| Crystal | Space group | Method | Computed smallest direct gap [eV] |
|---|---|---|---|
| InGaBN3 | P3m1 | HSEsol | 1.832 |